| Formula | Space group | System | Functional | Result |
|---|---|---|---|---|
| tetragonal CoPt<sub>7</sub>Si<sub>2</sub> | I4/mmm, tetragonal | - | MACE-MPA-0 (machine-learned potential) | polycrystalline shear modulus in the Voigt-Reuss-Hill approximation 70.23 GPa; isotropic Young's modulus in the Voigt–Reuss–Hill (VRH) scheme 189.8 GPa; C<sub>11</sub> 296.4 GPa; C<sub>12</sub> 187.3 GPa; C<sub>13</sub> 169.4 GPa; C<sub>33</sub> 277.5 GPa |
| chalcopyrite CdSnAs<sub>2</sub> | - | ε<sub>biax</sub> = +3% in the (001) plane, all other strains zero | DFT-PBEsol | E<sub>strained</sub> − E<sub>unstrained</sub> 16.91 meV/atom; mean biaxial stress (tension positive) 3.131 GPa |